DFT results

Al6P5As in Pm, neutral P vacancy (site 3 of 5), 24-atom cell, from the pure elements by PET-OMat-S (machine-learned potential) → energy of formation 3.88 eV